First-principles data

Within r2SCAN meta-GGA, InAl3Ga2N6 (Cm, #8) is found to have an energy of mixing from InGa5N6 and InAl5N6 in the Cm structure of -1.585 meV/atom.
Within DFT (PBEsol), SnSi3S4Se4 (P1, #1) is found to have a volume of 25 Å³/atom.
CoNiAl3 (R3m) was studied in DFT (PBEsol), where its lattice constant a equals 2.727 Å and its lattice constant c equals 30.90 Å.
Zr4Al2CN (P-3m1, #164) was studied in DFT (PBEsol), where its lattice constant a equals 3.262 Å and its lattice constant c equals 14.34 Å.